Computed values

When copper(I) iodide (F-43m) (under (111)[11-2] shear, all other stress components relaxed) is calculated with DFT (PBEsol) (remark: not checked against measurements; another distortion may set in much earlier), the engineering shear strain γ at the ideal shear strength is 52.5 %.

When InN (P63mc) (wurtzite structure, in shear on (0001) along [1-100], other stresses relaxed) is calculated with DFT (PBEsol) (remark: not checked against measurements), the engineering shear strain γ at the ideal shear strength is 35 %.

We ran r2SCAN meta-GGA on beryllium (P6_3/mmc) (under (0001)[2-1-10] shear, all other stress components relaxed) (remark: not checked against measurements) and found that its engineering shear strain γ at the ideal shear strength is 17.5 %.

When gallium antimonide (F-43m) (under (111)[1-10] shear, all other stress components relaxed) is calculated with RPBE (remark: not checked against measurements), the engineering shear strain γ at the ideal shear strength is 28 %.